First-principles data

Formula  System  Theory  Remark  Shortest adsorbate-to-substrate Si–Ru bond distance [angstrom]  Shortest adsorbate-to-substrate H–Ru bond distance [angstrom]  Longest carbon-hydrogen bond length in the adsorbate [angstrom]  Internal C-Si bond length of the adsorbate [angstrom]  Longest silicon-hydrogen bond length in the adsorbate [angstrom]
adsorbed SiH3CH3 on the mixed Ru/Si-terminated (110) surface of CsCl-type RuSi with a precoverage of 12.3 F atoms per nm²  periodic surface cell of 0.97 square nanometres  rev-vdW-DF2  the surface itself rearranges; the layer rearranges into a lower form than its reference; an adsorbed state may be short-lived; it may split as it lands; the layer has a lower arrangement that the search missed; may include a further rebuilding of the surface  2.49  1.70  1.10  1.87  1.71